Compound & Space group & Case & Theory & Remark & Result \\
\hline
B2 MnPd & - & biaxially strained by +2% in the (110) plane & HSE06 & not the ground state & lowest optical phonon at the zone centre (negative if imaginary) 170.6 cm⁻¹ \\
Sc3Pd2Ru & P4/mmm & - & PBEsol & - & lowest optical phonon at the zone centre (negative if imaginary) 83.36 cm⁻¹; resistivity from phonons at 300 K (in the basal plane) 12.11 μΩ cm; resistivity from phonons at 300 K (along c) 7.541 μΩ cm; electron-phonon coupling constant λ 0.206; electrons' mean free path at 300 K 12.43 nm \\